Simulation summary

Compound	Case	Theory	Remark	Energy of the final state relative to the neutral passivated site alone and HF in the gas [eV]
Ga dangling bond with two As and one O back-bond near the Al₂O₃/Ga-terminated GaAs(001) interface	0.8 Å into the GaAs from interface 1, the upper cation-terminated (001) face of GaAs against Al2O3, total charge 0, reaction: Ga-H + HF → Ga-F + H2	r2SCAN+rVV10	one path at one site in one model; the products have a lower arrangement; not checked against measurements	-0.76